{"formula": "Ta3Mo4", "sg": "R-3m, No. 166", "xc": "PET-OMAD-S (machine-learned potential)", "energy of formation [eV per atom]": -0.18}
{"formula": "ordered In0.625Al0.375As", "sg": "R3m, No. 160", "xc": "optB88-vdW", "remark": "doubtful: it includes the strain energy of another functional's geometry", "energy of formation [eV per atom]": -0.33}
{"formula": "ZrHf2S2Se4", "sg": "P3m1", "xc": "r2SCAN+D3(BJ)", "energy of formation [eV per atom]": -1.67}
{"formula": "ZnLa2VO6", "sg": "R-3, No. 148", "xc": "MS-PBEl", "remark": "doubtful: it includes the strain energy of another functional's geometry", "energy of formation [eV per atom]": -2.74}
{"formula": "SnSiP2", "sg": "Cm", "xc": "rVV10", "remark": "doubtful: it relaxed to a cell whose proportions differ from the given one's by over 8%", "energy of formation [eV per atom]": -0.02}
{"formula": "Sn3Zn2SeSTe3", "sg": "Cm, No. 8", "xc": "optB88-vdW", "remark": "doubtful: it includes the strain energy of another functional's geometry", "energy of formation [eV per atom]": -0.36}
{"formula": "BaCuZnSn", "sg": "R3m, No. 160", "xc": "GGA-PBEsol", "energy of formation [eV per atom]": -0.26}
{"formula": "TaPtS3Se", "sg": "P3m1", "xc": "DFT-LDA", "remark": "doubtful: it includes the strain energy of another functional's geometry", "energy of formation [eV per atom]": -0.75}
{"formula": "Cd2YPO6", "sg": "R-3, No. 148", "xc": "DFT-LDA", "energy of formation [eV per atom]": -2.36}
{"formula": "YAg2Ga2", "sg": "I4/mmm, No. 139", "xc": "r2SCAN meta-GGA", "energy of formation [eV per atom]": -0.40}
{"formula": "BaPb2Te3", "sg": "P-3m1", "xc": "GGA-PBEsol", "energy of formation [eV per atom]": -0.82}
{"formula": "ZrMo2N3", "sg": "P-6m2, No. 187", "xc": "WC", "energy of formation [eV per atom]": -1.02}
{"formula": "Mg3CuAl3Si2", "sg": "P-62m", "xc": "GGA-PBEsol", "energy of formation [eV per atom]": -0.15}
{"formula": "Mg4PtZnGe2", "sg": "P-6m2", "xc": "r2SCAN meta-GGA", "energy of formation [eV per atom]": -0.24}
{"formula": "Sc2NiAg", "sg": "P4/mmm, No. 123", "xc": "AM05", "remark": "doubtful: it includes the strain energy of another functional's geometry", "energy of formation [eV per atom]": -0.38}
{"formula": "Li2Ta3Nb3O16", "sg": "C2", "xc": "DFT-LDA", "remark": "doubtful: it includes the strain energy of another functional's geometry", "energy of formation [eV per atom]": -3.14}
{"formula": "Ti2Ge", "sg": "I4/mcm, No. 140", "xc": "r2SCAN+rVV10", "energy of formation [eV per atom]": -0.65}
{"formula": "Nb4Ru2Mo3", "sg": "P-3m1", "xc": "MACE-MPA-0 (machine-learned potential)", "energy of formation [eV per atom]": -0.16}
{"formula": "RbIF", "sg": "I4/mmm, No. 139", "xc": "PET-MAD-S 1.6 (machine-learned potential)", "energy of formation [eV per atom]": -2.02}
{"formula": "Li2MgTiSe4", "sg": "P2/m, No. 10", "xc": "HSE06 hybrid DFT", "energy of formation [eV per atom]": -1.33}
{"formula": "Ti5Ir", "sg": "Cmmm, No. 65", "xc": "HSE06 hybrid DFT", "energy of formation [eV per atom]": -0.35}
{"formula": "Al3B2P3N2", "sg": "R3m", "xc": "r2SCAN meta-GGA", "energy of formation [eV per atom]": -0.27}
{"formula": "ZrRuPtZn", "sg": "Pmmm, No. 47", "xc": "HSE06 hybrid DFT", "energy of formation [eV per atom]": -0.82}
{"formula": "Fe3Pb", "sg": "P63/mmc, No. 194", "xc": "r2SCAN meta-GGA", "energy of formation [eV per atom]": 0.26}